First-principles data

crystal & case & theory & core-level Al 2p3/2 binding-energy shift (relative to the substrate's own line) [eV] \\
\hline
clean α-Al2O3(1-102) & surface Al atom (bonded to 5 O, and to O of the adsorbate; 0.2 Å below the adsorbate-free surface's top heavy atom) beside intact adsorbed EtOH, surface coverage 0.82 nm⁻² & PBEsol ΔSCF on r2SCAN+rVV10 geometries & 0.13 \\